Within HSE06 at r2SCAN's lattice, the S_C–As_Si pair in 4H-carborundum in P6₃mc (4H phase, +1 charge state, C_3v configuration) is found to have a mean separation of the defect's sulfur atom from 3 neighbouring silicon atoms of 2.141 Å.